Calculated properties

compound & space group & method & density of states at the Fermi level [per eV per atom] \\
\hline
CrTa & P63/mmc, hexagonal & DFT (r2SCAN) & 0.63 \\